First-principles data

| crystal | case | method | remark | result |
|---|---|---|---|---|
| otherwise H-covered Si(001)-2×1 with unrebonded SB steps | reaction NH3(g) → NH2* + H* (dissociative adsorption) at two neighbouring atoms of a step's edge (bare Si and bare Si), 4.73 nm² cell | r2SCAN+rVV10 | not checked against measurements | E_ads before reaction (negative = bound) -1.44 eV; reaction energy with the separated reactants as the zero of energy, to the product -2.48 eV |
| H-terminated Ge(100)-(2×1) (one H per dimer atom) | etch step (*Ge)2(*GeH)GeH + CF2(g) → (*Ge)2GeH-CF2-*GeH (CF2 inserting into the Ge-Ge dimer bond), 1.28 nm² cell | HSE06-D3(BJ)//r2SCAN+rVV10 | not checked against measurements | adsorption energy E_ads before reaction (negative = exothermic) -0.16 eV; product energy minus the sum of the isolated reactant energies -2.06 eV |
| hydrogen-passivated silicon (001) 2×1 surface with one buried C atom just under the reaction site | reaction Si2H6(g) + H* → SiH3* + SiH4(g) (exchange with a surface group; the molecule's Si atom gives one of its own H atoms to the leaving group, and takes the surface's) at a surface Si atom, 2.36 nm² cell | rev-vdW-DF2//r2SCAN+rVV10 | not checked against measurements | E_ads before reaction (negative = bound) -0.32 eV; net reaction energy including product desorption, from separated reactants to separated products -0.19 eV; pre-desorption reaction energy, from separated reactants to adsorbed products -0.34 eV; product desorption energy 0.15 eV |
| clean Au(111) slab | etch step CHF3(g) → CHF2 (on 1 Au) + F (on 2 Au) (CHF3 breaking its C-F bond), 1.16 nm² cell | RPBE//r2SCAN+rVV10 | not checked against measurements | E_ads before reaction (negative = bound) 0.13 eV; reaction energy with the separated reactants as the zero of energy 2.19 eV |
| clean, 2×1-reconstructed three-layer Ge film on Si(001) | reaction AsH3(g) → AsH2* + H* (dissociative adsorption) at the two atoms of one dimer (bare Ge and bare Ge), 2.36 nm² cell | rev-vdW-DF2//r2SCAN+rVV10 | not checked against measurements | E_ads before reaction (negative = bound) -0.62 eV; reaction energy with the separated reactants as the zero of energy, to the product -1.36 eV |
| hydroxylated (001) surface of monoclinic HfO2, bearing 7.6 bridging OH groups per square nanometre | reaction O-H* + TaCl5 → O-TaCl4* + HCl (first ligand exchange), 1.06 nm² cell | RPBE//r2SCAN+rVV10 | not checked against measurements | E_ads before reaction (negative = bound) 0.08 eV; energy of the separated products relative to the separated reactants, at the best site found -0.39 eV |
| β-Si3N4(0001) (NH2: 6.0 nm⁻², NH: 6.0 nm⁻²) | etch step (*N)2TiF2 + H2O(g) → (*N)TiF2(OH) + *NH (H2O breaking the Ti-N back bond; once the site has reacted with 1 HF; Ti in place of the reacting Si atom; the site also has a dative bond to *NH2), 1.50 nm² cell | r2SCAN+rVV10 | not checked against measurements | adsorption energy E_ads before reaction (negative = exothermic) -0.54 eV; product energy minus the sum of the isolated reactant energies -0.33 eV |
| a-SiO2 with a free-OH surface coverage of 1.4 groups/nm² | etch step (*O)3Si(OH) + HF(g) → (*O)2SiF(OH) + *OH (HF breaking the Si-O back bond), at the Si that starts bonded to O at 1.62, O at 1.64, O at 1.64 and O at 1.66 Å, whose 1.64 Å bond breaks, 1.45 nm² cell | rev-vdW-DF2//r2SCAN+rVV10 | not checked against measurements; a lower adsorbed state, with the proton already passed, may exist; one patch of a glass that a learned potential made; one site of one small amorphous model; the surface is metastable, as it has a lower form | adsorption energy E_ads before reaction (negative = exothermic) -0.59 eV |
| AlN(0001) with OH (θ = 0.75) and H2O (θ = 0.25) coadsorbed on separate surface Al atoms | etch step *Al + *OH + HF(g) → *Al-F + H2O(g) (HF turning OH into H2O), 1.00 nm² cell | ωB97M-V//r2SCAN+rVV10 | not checked against measurements; other bonds change too; the polar slab has an unscreened field; the surface is metastable, as it has a lower form | E_ads before reaction (negative = bound) -0.72 eV |
| clean Si(001)-(2×1) surface with one As substituted just below the reaction site | reaction Si2H6(g) → Si2H5* + H* (dissociative adsorption) at the two atoms of one dimer (bare Si and bare Si), 2.36 nm² cell | RPBE//r2SCAN+rVV10 | not checked against measurements | E_ads before reaction (negative = bound) 0.19 eV; reaction energy with the separated reactants as the zero of energy, to the product -1.44 eV |
| clean InP(001)-2×4 with mixed dimers | reaction AsH2C(CH3)3(g) → AsHC(CH3)3* + H* (dissociative adsorption; AsHC(CH3)3 goes to the In atom and H to the P atom) at the two atoms of one dimer (bare In and bare P), 2.77 nm² cell | HSE06-D3(BJ)//r2SCAN+rVV10 | not checked against measurements | E_ads before reaction (negative = bound) -1.11 eV; reaction energy with the separated reactants as the zero of energy, to the product -1.28 eV |
| α-AlF3 (01-12) surface with one additional AlF3 unit on it | ligand transfer F* + SiHCl(CH3)2 → Cl* + SiHF(CH3)2, which hands Cl to the added Al atom (originally bonded to 5 F), 1.92 nm² cell | rev-vdW-DF2//r2SCAN+rVV10 | not checked against measurements | E_ads before reaction (negative = bound) -0.94 eV; reaction energy ΔE = E(separated products) − E(separated reactants) 0.15 eV; energy of the adsorbed product state with respect to the separated reactants -0.03 eV; E_des of the gaseous product 0.18 eV; ΔE (separated reactants → separated products, most stable surface structure found) -0.05 eV |
| hydroxylated (0001) surface of α-Al2O3 with a bridging OH density of 15.3 nm⁻² | reaction O-H* + WCl5 → O-WCl4* + HCl (first ligand exchange), 1.37 nm² cell | HSE06-D3(BJ)//r2SCAN+rVV10 | not checked against measurements | E_ads before reaction (negative = bound) -1.78 eV; net reaction energy including product desorption, from separated reactants to separated products -1.60 eV |
| bare TiO2-terminated tetragonal SrTiO3(001) | etch step *TiF2 + HF(g) → *TiF2-F + H (on 1 O) (HF splitting its H-F bond; once the site has reacted with 2 HF), 1.21 nm² cell | HSE06-D3(BJ)//r2SCAN+rVV10 | not checked against measurements; the reference surface relaxed to a lower form | E_ads before reaction (negative = bound) -0.46 eV |
| otherwise clean GaN(10-10) surface | reaction H2(g) + CH3* → H* + CH4(g) (exchange with a surface group; the molecule's H atom bonds to the surface group's C atom, and the rest of the molecule stays on the surface) at a surface Ga atom, a neighbouring N bears H, 1.32 nm² cell | ωB97M-V//r2SCAN+rVV10 | not checked against measurements | E_ads before reaction (negative = bound) -0.18 eV; net reaction energy including product desorption, from separated reactants to separated products 0.39 eV; pre-desorption reaction energy, from separated reactants to adsorbed products 0.05 eV; product desorption energy 0.34 eV |
| bare Si0.25Ge0.75(001)-2×1 surface | reaction SiH4(g) → SiH3* + H* (dissociative adsorption) at the two atoms of one dimer (bare Si and bare Si), 2.51 nm² cell | r2SCAN+rVV10 | not checked against measurements; one random arrangement of the alloy | E_ads before reaction (negative = bound) -0.34 eV; reaction energy with the separated reactants as the zero of energy, to the product -2.21 eV |